First-principles data

DD-RSH-CAM gives tin at the sulfur position in zinc-blende ZnS a shortest Sn–S separation, defect charge +4 of 2.60 angstrom, a magnitude of the Sn displacement from its lattice site for defect charge +4 of 1.58 angstrom, a shortest Sn–S separation, defect charge +3 of 2.67 angstrom, a magnitude of the Sn displacement from its lattice site for defect charge +3 of 1.19 angstrom, a shortest Sn–Zn separation, defect charge +1 of 2.70 angstrom and a magnitude of the Sn displacement from its lattice site for defect charge +1 of 0.01 angstrom.